Calculated properties

Calculations on the aqueous cleavage of the Mo-O bond of MoO2(OH)-OMoO2OH (a cluster model of MoO3) by H3PO4 (no further explicit waters, etchant at 1 mol/L, a path on which the metal first binds the new group) with ωB97M-V/C-PCM//B3LYP-D4 (remark: this method missed its lab check; includes the metal's uptake of water; the metal may hold too few waters; forms with a further bridge, which can be much lower, were left out) yield a ΔG of the product complex vs. separated reactants (25 °C) of 23.9 kJ mol⁻¹.
Calculations on the second intermediate in the aqueous cleavage of the Si-N bond of Si(NHSiH3)2(NH2)-NH2 (a cluster model of silicon nitride) by two HF (3 further explicit waters, etchant at 1 mol/L, its parts already together, associative path; at this point: adduct) with B3LYP-D4/C-PCM yield a distance between the central Si and the leaving N of 1.954 angstrom, a Si–F bond distance (new bond) of 1.725 angstrom and an angle between the newly bound group and the leaving group at the reaction center of 175 deg.
With DD-PBE0 on HSE06 geometries, we obtain for the (Zn$_{\mathrm{In}}$ + Hf$_{\mathrm{In}}$) complex in c-diindium trioxide (charge +1, spin 1/2, on the In site with 6 O at a mean 2.19 Å and the In site with 6 O at a mean 2.19 Å, about C1 symmetry, nucleus: In with 6 O at 2.12 to 2.26 Å, 2.26 Å from the atom with the most spin) (remark: a lower, rearranged state exists) a quadrupolar coupling constant C$_Q$ of ¹¹⁵In of 166 MHz and a spin-up minus spin-down electron count in the atom's Voronoi cell of -0.004 electrons.
Calculations on gaseous SbCl2(NEt2) (name: dichloro(diethylamido)antimony) with binary-encounter-Bethe (BEB) theory on G0W0 levels//ωB97X-D3(BJ) (remark: not checked against measurements) yield a total electron ionization cross section at 10 eV of 0.166 Å², a total electron ionization cross section at 12 eV of 0.969 Å², a total electron ionization cross section at 15 eV of 3.97 Å², a total electron ionization cross section at 20 eV of 9.95 Å², a total electron ionization cross section at 30 eV of 18.2 Å² and a total electron ionization cross section at 50 eV of 24.5 Å².
With r2SCAN with half a core hole, we obtain for an O atom (neighbours In at 2.14 Å (which has 4 O), In at 2.15 Å (5 O), In at 2.29 Å (5 O), In at 2.37 Å (6 O)) in amorphous In-Ga oxide (In:Ga = 3:1) (defect-free, quenched sample 6, 1 eV broadening, energy scale calibrated to ZnO's measured peak) (remark: such values missed their lab check; a learned potential made the glass) an oxygen K-edge XAS onset (0.25 Mb cross-section threshold) of 531.27 eV, an O K-edge absorption centroid position in the 528–548 eV window of 538.17 eV, an O K-edge XANES peak energy (peak 1 of 3) of 533.1 eV, an E$_{peak}$ (O K-edge XAS, 2nd of 3 peaks) of 537.3 eV and an O K-edge XANES peak position (peak 3 of 3) of 543.8 eV.
Calculations on the (Si$_{\mathrm{Hf}}$ + La$_{\mathrm{Hf}}$) complex in hafnium zirconate (Pc) (polar orthorhombic phase, Hf and Zr in alternate (001) planes, charge 0, spin 1/2, about C1 symmetry, nucleus: Zr with 7 O at 2.06 to 2.33 Å, 2.17 Å from the atom with the most spin) with HSE06 (remark: a lower, rearranged state exists; the isotropic part is numerically unsure by about 3 MHz; the isotropic part lacks core polarization) yield a zirconium-91 principal hyperfine coupling (smallest in magnitude) of 2.43 MHz, a ⁹¹Zr principal hyperfine coupling constant of intermediate magnitude of 3.07 MHz and a zirconium-91 principal hyperfine coupling (largest in magnitude) of -5.70 MHz.
Calculations on a Ga atom (bonded to 4 O; 2.62 Å from the defect) (the lower in shift of 2 such) at interstitial H (charge -1; as H on metal; nearest metals Zn at 1.7 Å, Ga at 1.7 Å, Ga at 2.6 Å, Ga at 2.6 Å and Ga at 3.3 Å) in amorphous ternary oxide containing gallium and zinc in a mole ratio of 5 to 1 with r2SCAN (remark: not checked against measurements; a learned potential made the glass; usually not the lowest form at this charge; without the cell's charged background, about 0.2 eV higher per unit of positive charge; with the core hole its sign may differ) yield a Ga 1s binding energy shift without final-state effects, relative to the Ga average in the defect-free film of -0.01 eV and an initial-state chemical shift of the Ga 1s XPS binding energy from the same atom's defect-free value of -0.04 eV.
Calculations on rutile TiO$_2$ codoped with 1 Y_Ti and 1 Cl_O per 16 f.u. (most stable configuration found, cell and ions fully relaxed, Cm symmetry, ideal rutile axes (a ≤ b)) with r2SCAN+rVV10 (remark: not checked against measurements; the rutile cell can't hold a distortion that may lower it; undoped rutile TiO2 comes out much too soft; includes local shifts around the defects) yield a mean polar off-centring of titanium along the a axis of 0.081 angstrom, an average b-axis polar displacement of titanium atoms of 0.081 angstrom and a mean Ti polar displacement along the c axis of 0.011 angstrom.
With HSE06 (partly with r2SCAN force constants) + T-matrix, we obtain for Er on Ga's site in zinc-blende GaAs (F-43m) (neutral) (remark: not checked against measurements; from a small supercell, whose images affect the defect strongly) a lowest resonance frequency of phonon scattering from scattering phase shifts, sharp and broad resonances alike of 1.4 THz.
With r2SCAN, we obtain for beryllium (P6$_3$/mmc) (sheared along [$\bar{1}$2$\bar{1}$0] on (10$\bar{1}$0), cell otherwise free to relax) a bond length d of the most stretched Be–Be pair at a shear strain of 0% of 2.263 angstrom, a bond length d of the most stretched Be–Be pair at a shear strain of 1.4% of 2.277 angstrom, a bond length d of the most stretched Be–Be pair at a shear strain of 3.5% of 2.301 angstrom, a bond length d of the most stretched Be–Be pair at a shear strain of 7% of 2.345 angstrom, a bond length d of the most stretched Be–Be pair at a shear strain of 10.5% of 2.393 angstrom and a bond length d of the most stretched Be–Be pair at a shear strain of 12.2% of 2.419 angstrom.
Calculations on the point defect Al$_{\mathrm{i}}$ in α-aluminum(III) oxide (R$\bar{3}$c) (spin-polarized, total moment 1 μB at charge state 0 and 0 μB at charge state -1, not the lowest-energy structure but a metastable one at charge state -1) with HISS (remark: such values missed their lab check) yield a vertical photoionization energy for electron emission from charge state -1 of 2.93 eV and an E$_{em}$^vert (h⁺ capture, initial q = -1) of 6.51 eV.
Calculations on the reaction SiH2Cl* → SiH2* + Cl* (decomposition of an adsorbed fragment; the group's Cl moves to a surface Si atom that is three or more bonds from its site, and its Si atom bonds to a surface Si atom that is two bonds from its site) at the two atoms of one dimer (Si-SiH2Cl and Si-Cl) on otherwise bare Si(001)-(2×1) strained +3.0% in plane (2.51 nm² simulation cell) with transition-state theory on r2SCAN+rVV10 (remark: this method missed its lab check on barriers; a bare dimer is flat rather than buckled in some state; on this stretched face a flat dimer may be lower; the path was followed in a higher electronic state; the reference surface relaxed to a lower form) yield a base-10 logarithm of the barrier-crossing rate constant in s⁻¹ at 400 °C of 6.2, a base-10 logarithm of the barrier-crossing rate constant in s⁻¹ at 600 °C of 7.6, a base-10 logarithm of the barrier-crossing rate constant in s⁻¹ at 800 °C of 8.4 and a base-10 logarithm of the barrier-crossing rate constant in s⁻¹ at 1000 °C of 9.0.
With r2SCAN, we obtain for the 11 O atoms (those within 4 Å of the defect) at an O vacancy (charge 0; the missing O was bonded to 3 Ga; nearest metals Ga at 1.4 Å, Ga at 1.6 Å, Ga at 2.3 Å, In at 3.2 Å and In at 3.7 Å) in amorphous ternary oxide containing indium and gallium in a mole ratio of 1 to 2 (remark: not checked against measurements; a learned potential made the glass; includes a lasting rearrangement of the glass) an average initial-state O 1s BE shift vs. the same atoms in the defect-free cell of -0.01 eV.
With rev-vdW-DF2, we obtain for an ordered monolayer of the sulfonic acid C6H6O3S (R-SO3H → RSO3* + ½ H2, R = phenyl) on bare Au(111) substrate (coverage 3.43 molecules nm⁻², 1 per surface cell) (remark: this kind of calculation missed its lab check; such changes were mostly too negative; without the herringbone reconstruction) a ΔΦ of -1.46 eV.
Calculations on rutile TiO$_2$ with 2 Ti replaced by In and 1 oxygen vacancy in a supercell of 16 formula units (relaxed to zero stress, lowest-energy configuration sampled, SG P1) with r2SCAN+rVV10 (remark: not checked against measurements; the rutile cell can't hold a distortion that may lower it) yield an O weight at the valence band maximum (VBM) of 0.99, a relative contribution of Ti orbitals to the CB edge of 0.91 and a relative contribution of O orbitals to the CB edge of 0.08.
Calculations on a Zn atom (bonded to 4 O; to 5 O without the defect; 3.29 Å from the defect) at interstitial H (charge -1; as H on metal; nearest metals In at 1.8 Å, Zn at 1.9 Å, In at 2.8 Å, Zn at 2.9 Å and In at 2.9 Å) in amorphous ternary oxide containing indium and zinc in a mole ratio of 5 to 1 with LAK on r2SCAN geometries (remark: such values missed their lab check; a learned potential made the glass; usually not the lowest form at this charge) yield a ⁶⁷Zn quadrupole coupling constant (C_Q) of -16.9 MHz.
Calculations on an O atom (of a hydroxyl; neighbours Zn at 1.92 Å (which has 3 O), Zn at 1.96 Å (4 O), Zn at 2.38 Å (6 O); H at 0.977 Å; 0.98 Å from the defect) at interstitial H (charge -1; as a hydroxyl; nearest metals Zn at 2.4 Å, Zn at 2.5 Å, Ga at 2.6 Å, Ga at 2.7 Å and Zn at 2.7 Å) in amorphous ternary oxide containing gallium and zinc in a mole ratio of 1 to 1 with r2SCAN ΔSCF (remark: a learned potential made the glass; metals trap two of the electrons; includes a lasting rearrangement of the glass; without the cell's charged background, about 0.2 eV higher per unit of positive charge) yield an O 1s chemical shift in binding energy, referenced to the average of all O sites in the defect-free film of 0.14 eV.
Calculations on the reaction Hf(hfac)3* + F* + Hhfac(g) → Hf(hfac)4* + HF(g) at a top Hf atom (originally bonded to 6 F) on HfF$_4$($\bar{1}$11) (in-plane supercell area: 1.78 nm2) with HSE06-D3(BJ)//r2SCAN+rVV10 (remark: not checked against measurements; a state may be metastable) yield a reaction energy of the ligand's uptake of 1.29 eV.
With PBEsol on HSE06 geometries, we obtain for the (Zr$_{\mathrm{Hf}}$ + N$_{\mathrm{O}}$) complex in ferroelectric orthorhombic hafnium(IV) oxide (charge 0, spin 1/2, on the O site with 3 Hf at a mean 2.10 Å, about C1 symmetry, nucleus: O with 3 Hf at 2.04 to 2.14 Å, 2.81 Å from the atom with the most spin) (remark: the electron may be partly the host's own) an isotropic hyperfine parameter a for ¹⁷O of -8.23 MHz, a ¹⁷O anisotropic hfi parameter (A∥ − a)/2 of -4.84 MHz, a ¹⁷O C$_Q$ of 1.74 MHz and a spin-up minus spin-down electron count in the atom's Voronoi cell of 0.029 electrons.
With HSE06-D3(BJ)//r2SCAN+rVV10, we obtain for the etch step (*N)2SiF2 + HF(g) + HF(g) → (*N)SiF3 + *NH + HF(g) (HF breaking the Si-N back bond, with a second HF as the proton's relay; once the site has reacted with 1 HF; the site also has a dative bond to *NH2) on Si$_3$N$_4$(0001) (β phase) covered by NH$_2$ at 6.0 per nm² and NH at 6.0 per nm² (in-plane supercell area: 1.50 nm2) (remark: not checked against measurements; other bonds change too) a reaction energy from the separated reactants to the separated products, at the best site found of -1.41 eV.
With r2SCAN on r2SCAN+rVV10 geometries, we obtain for an O atom (bonded to H and C, and to Si of the surface) of intact adsorbed tBuOH on bare (010) surface of NiSi (space group Pnma, b < a and b < c) (surface coverage 0.89 nm⁻²) (remark: the thin slab distorts; the surface is metastable, as it has a lower form) a Bader atomic charge q(O) in the electronic ground state of -1.33 e, an atoms-in-molecules (AIM) charge on O with the core vacancy present and its charge counted of -0.86 e and an extra electrons in the adsorbate's Bader volumes with the core hole relative to the ground state (overestimate of charge transfer) of 0.45.
Calculations on the gas-phase dissociative ionization e⁻ + LaCl2(OSiMe3) → LaCl2⁺ + OSiMe3 + 2 e⁻ with ωB97M-V//ωB97X-D3(BJ) (remark: not checked against measurements) yield a thermochemical threshold at 0 K of 11.67 eV.
Calculations on an O₂Si-back-bonded Si dangling bond near the SiO$_2$/Si(111) interface (1.4 Å into the amorphous SiO2 from interface 1, total charge 0, reaction: Si• + H2O → Si-OH + H) with r2SCAN (remark: one path at one site in one model; the bonds that change differ from those named; the released atom ends up bonded, not free; an end point may not be fully relaxed; only one step of a longer route, starting from an intermediate; not checked against measurements) yield a reverse barrier of 0.67 eV.
Calculations on gaseous Mo(GeH3O)(OH)Cl2 with ωB97X-D3(BJ) yield a molecular dipole moment of 2.76 D.
With rev-vdW-DF2, we obtain for the TS for inward diffusion of N into the stepped Ru(10$\bar{1}$5) surface (1.0 N atoms per nm², between the lowest-energy site up to 2.15 Å below the surface and the lowest-energy site 2.15–4.3 Å below it) a N vibrational frequency (lower of two transverse modes, frozen lattice) of 707 cm-1 and a higher of the two N vibrational frequencies perpendicular to the path (host atoms fixed) of 780 cm-1.
Calculations on the band of the O-H stretch of OH bonded to Hf and Zn (one mode per cell) at the reacting site after the step Hf-O-H* + ZnEt2 → Hf-O-ZnEt* + C2H6 (earlier: HfCl4 binds at O-H and loses Cl as HCl, then H2O replaces the grafted group's Cl with OH, releasing HCl (three times)) on α-cristobalite SiO$_2$(101) surface with 4.9 single silanol groups per nm² (slab model with a cell area of 1.6 nm²) with rev-vdW-DF2 (remark: such values missed their lab check in r2SCAN+rVV10; the product may have lower forms) yield a ν̃_harm of 3738 cm-1.
Calculations on the protonolysis reaction WCl$_5$ + CH$_3$C(O)OH → W(CH$_3$C(O)O)Cl$_4$ + HCl in the gas phase with PW6B95-D3(BJ)//ωB97X-D3(BJ) (remark: the same calculation in ωB97M-V missed its lab check on activation energies; part of the path wasn't followed, so the barrier may be higher; strong spin-orbit coupling is left out) yield a H(TS) − H(separated reactants) at 298 K on the doublet (S = 1/2) surface of -3.9 kJ mol⁻¹.
Calculations on the gas-phase abstraction Co(N,N,N',N'-tetramethylethylenediamine)Cl$_2$ + OH → Co(CH$_3$N(CH$_3$)CH$_2$CHN(CH$_3$)CH$_3$)Cl$_2$ + H$_2$O (tmeda: tetramethylethylenediamine) with ωB97X-D3(BJ) (remark: spin-contaminated) yield a Hirshfeld charge of Co in the first product of 0.24 e.
With TASK, we obtain for O interstitial near the amorphous Al$_2$O$_3$/amorphous SiO$_2$ interface (2.0 Å from interface 1 in a-Al$_2$O$_3$, bonded to 3 Al for q = +2 and to 4 Al for q = -2) (remark: one site in one model; a metastable level in HSE06; the glass itself may hold the carrier; includes a wider rearrangement of the stack; the defect moves or rebonds away from this site; not converged with the cell's size; the same calculation in HSE06 missed its lab check) a thermodynamic transition level ε(+1/0) relative to the valence band maximum of amorphous Al$_2$O$_3$ of 0.39 eV and a thermodynamic transition level ε(0/-1) relative to the valence band maximum of amorphous Al$_2$O$_3$ of 0.33 eV.
With HSE06, we obtain for interstitial Mn in 3C-SiC (F-43m) (in the lowest form on its migration path) (remark: not checked against measurements) a charge-state +1 relaxation volume, Fermi level pinned to the valence band edge of 7.5 Å³ and a relaxation volume in charge state +1 with the Fermi level at the conduction band minimum of 7.1 Å³.
With r2SCAN on HSE06 geometries, we obtain for C on B's site next to O on N's site in BN (F-43m) (charge -1, spin 1/2, about Cs symmetry, nucleus: C with 2 N at 1.43 Å and 1 B at 1.58 Å, part of the defect and with the most spin) a spin-up minus spin-down electron count in the atom's Voronoi cell of 0.670 electrons.
Calculations on the Mn-C pair (Mn on Co's site and interstitial C) in cobalt metal (Fm$\bar{3}$m) (108-site cell, pair distance 1.95 Å, 4 common host neighbours, C with 5 Co neighbours, moments antiparallel) with r2SCAN yield a relaxation volume difference ΔΩ$_{rel}$ (pair minus sum of isolated defects) of 0.4 Å³, a maximum host-atom displacement of 0.15 angstrom, a Bader charge on Mn of 0.61 e, a minimum Mn-Co distance of 2.48 angstrom, an off-center displacement of Mn of 0.10 angstrom and a Bader charge on C of -1.03 e.